Formula & Symmetry & Case & Theory & Calculated band gap with all the Li removed [eV] \\
\hline
LiMgFeV$_{2}$O$_{8}$ & Cm, monoclinic & element: Li & r²SCAN+U & 0.56 \\
layered lithium cobalt oxide & - & element: Li & r²SCAN+U & 1.42 \\
Li$_{2}$Ni$_{3}$F$_{12}$ & P$\bar{1}$, triclinic & element: Li & r2SCAN & 0.61 \\
LiCaFeF6 & P-31c & element: Li & r2SCAN & 0.69 \\